According to RPBE on rescaled r2SCAN geometries, a free-standing 1.84 nm thick (100) film of NbP (I41md) (11 atomic layers) (remark: functionals differ widely on its moments; another spin state competes) has a N(E_F) of 0.242 states/(eV atom).
According to HISS, an O vacancy with added H near the interface of orthorhombic Hf0.5Zr0.5O2(100) on amorphous SiO2 (1.9 Å into the amorphous SiO2 from interface 1) (remark: one site in one model; the defect moves or rebonds away from this site; a nearby site is lower; a lower state of another sort isn't counted; the passivant doesn't stay bonded at the defect; not checked against measurements) has a binding energy (positive if bound) relative to a free H atom (Fermi level at the VBM of orthorhombic Hf0.5Zr0.5O2) of 5.43 eV.
At the r2SCAN molecular dynamics level, one impact of a neutral 50 eV Ar atom on GaN(0001) at an Cl coverage of 3/4 relative to the outermost Ga atoms (incident along the normal, on a line that passes 1.65 Å from Cl 1.8 Å above the top and 1.91 Å from Cl 1.8 Å above the top, slab at 0 K) (remark: not checked against measurements; the total energy wasn't well conserved; one trajectory, not a mean) shows an Ar kinetic energy after reflection of 2.31 eV, a fraction of incident energy retained by the reflected Ar of 4.6 %, a kinetic energy of the Cl2 (stretched, or already in pieces) ejected from the front of 2.21 eV and a rotational and vibrational kinetic energy of the Cl2 (stretched, or already in pieces) ejected from the front (as it comes clear) of 1.85 eV.
According to r2SCAN, Be on Si's site next to Ti on Si's site in 4H-SiC (P63mc) (in its lowest form at each charge) (remark: the spin is unsure; not checked against measurements) has a V_rel (q = 0) of 4.0 Å³, a biaxial strain coefficient of the formation energy, (001) plane, tensile strain positive, charge state q = 0 of -132 meV/%, a strain derivative of the defect formation energy for uniaxial stress along [100] (tensile strain positive), charge state 0, minimum over defect orientations of -60 meV/% and a maximum ∂E_form/∂ε over orientations, uniaxial tension along [100] with lateral relaxation, charge state 0 of -38 meV/%.